Within r2SCAN, the (11-22) surface plane of actinium (P63/mmc) is found to have a specific surface energy of 0.72 J/m^2.
The (001) surface plane of Cu2HgSnTe2Se2 (C2) was studied in r2SCAN, where its specific surface energy equals 0.34 J/m^2.
Within r2SCAN, the (110) surface plane of TaSn (P213) is found to have a specific surface energy of 1.46 J/m^2.
Within r2SCAN, the (001) surface of Bi17W3O34 (P1) (remark: perhaps lowered by a distortion) is found to have a specific surface energy of 0.47 J/m^2.
The (013) surface of Mg7Pt2Au2 (Imm2) was studied in r2SCAN, where its specific surface energy equals 1.04 J/m^2.
The (102) surface plane of NaTaN2 (I-42d) was studied in r2SCAN, where its specific surface energy equals 2.00 J/m^2.
Within r2SCAN, the (21-31) surface of Mg3IrO6 (R-3) (remark: may be polar) is found to have a specific surface energy of 1.39 J/m^2.
Within r2SCAN+rVV10, the (331) surface plane of Na8SnSb4 (Fd-3m) is found to have a specific surface energy of 0.37 J/m^2.
The (331) surface plane of TiRh2Be (Fm-3m) was studied in r2SCAN, where its specific surface energy equals 2.78 J/m^2.
Within r2SCAN, the (11-1) surface of LuWO4 (P2/c) is found to have a specific surface energy of 0.89 J/m^2.
The (010) surface of CsBaFe4As4 (Cmmm) was studied in r2SCAN, where its specific surface energy equals 0.51 J/m^2.
The (01-12) surface plane of Li4Pd3Ga (R3m) was studied in r2SCAN, where its specific surface energy equals 0.99 J/m^2.
Within r2SCAN, the (11-1) surface of La8YSc7O24 (P-1) is found to have a specific surface energy of 1.28 J/m^2.
The (100) surface plane of K2ZnSnTe4 (I-42m) was studied in r2SCAN+rVV10, where its specific surface energy equals 0.32 J/m^2.
Within r2SCAN, the (11-23) surface plane of HgGa4Sb4Te (R3m) is found to have a specific surface energy of 0.51 J/m^2.
Within r2SCAN+rVV10, the (102) surface plane of CdIn2SiAs4 (I-42m) is found to have a specific surface energy of 0.73 J/m^2.